Computed values

formula & symmetry & case & method & remark & result \\
\hline
Mg2Zn3S4Te & R3m & +1.5% (0001) biaxial strain & HSE06 & - & lowest zone-centre optic mode frequency (negative when imaginary) 32.58 cm-1 \\
NaBaTeF & P4/nmm & - & DD-PBE0 & - & theoretical direct band gap 4.075 eV \\
Mg2PtO4 & Cmmm & - & PBEsol & - & cell volume per atom 11 Å3/atom \\
MnPd2 & Immm & - & HSE06 & not the ground state; without LO-TO splitting & highest optical phonon frequency at Γ 198 cm-1 \\